Calculated properties

r2SCAN on HSE06 geometries predicts that the Y-N pair (Y(Al)–N(i)) in wurtzite aluminum nitride (P6_3mc) (charge +2, spin 1/2, about C1 symmetry, nucleus: N with 1 N at 1.19 Å, 2 Al at 1.96 to 2.00 Å and 1 Y at 2.42 Å, part of the defect, 1.19 Å from the atom with the most spin) has a ¹⁴N nuclear quadrupole coupling constant of 2.99 MHz and a net unpaired spin inside the atomic Voronoi polyhedron of 0.278 electrons.
r2SCAN on HSE06 geometries gives N on B's site next to interstitial H in h-BN (P63/mmc) (at the measured lattice, charge -2, spin 1/2, about C1 symmetry, nucleus: N with 3 B at 1.42 to 1.53 Å, 2.49 Å from the atom with the most spin) a ¹⁴N nuclear quadrupole coupling constant of -0.53 MHz and a net unpaired spin inside the atomic Voronoi polyhedron of 0.019 electrons.